Computed values

r2SCAN run on Ca5InGa2 (Fmmm), neutral In interstitial, 32-atom cell, from the pure elements finished: defect formation enthalpy ΔH_f = 0.4 eV
HSE06 run on intermetallic RhHg2 (P4/mmm), neutral mercury antisite on the rhodium site (Hg_Rh), Rh-rich environment, 24 atoms per supercell (remark: doubtful: it includes the strain energy of another functional's geometry) finished: defect formation enthalpy ΔH_f = 1.2 eV